Computed values

Cs2ThO3 in No. 193
functional: hybrid DFT (HSE06)
theoretical least direct gap: 4.02 eV

NaSnP in No. 186
functional: HSEsol
theoretical least direct gap: 1.89 eV
density: 3.83 g/cm³
energy above competing phases: -45 meV/atom